orthorhombic ordered Ga0.75Al0.25P (Amm2)
functional: rSCAN
remark: doubtful
effective mass of electrons: 0.46 mₑ